Q: What does PBE give for Pr2Cr21C6 (Fm-3m)?
A: The lattice constant a is 10.87 Å.